Simulation summary

Within r²SCAN+rVV10, a free-standing (101) film of 8 cation layers cut from polar orthorhombic (Pca21) Hf0.5Zr0.5O2 (polar axis c, Hf and Zr in alternate planes, with 1 × (O replaced by N on the positive face and O replaced by F on the negative face) per 37 Å² cell) (remark: not checked against measurements) is found to have an in-plane surface stress τ in the direction of the 5.04 Å cell vector (positive in tension) of -0.86 N/m, a transverse surface stress (90° to the 5.04 Å cell axis, tensile > 0) of 3.79 N/m and a magnitude of the surface stress fxy (x along the 5.04 Å cell edge) of 0.67 N/m.
Within r²SCAN+rVV10, a T-phase (P42/nmc) HfO₂ (112) film with 8 layers of metal ions and vacuum on both sides (indexing cell 3.6 Å × 3.6 Å × 5.2 Å, O-to-NH substitution density of 1 per 36 Å² per side) (remark: not checked against measurements; it may have no barrier to the lower form; only metastable) is found to have an in-plane surface stress τ in the direction of the 5.04 Å cell vector (positive in tension) of -2.75 N/m, a transverse surface stress (90° to the 5.04 Å cell axis, tensile > 0) of 8.38 N/m and a magnitude of the surface stress fxy (x along the 5.04 Å cell edge) of 0.17 N/m.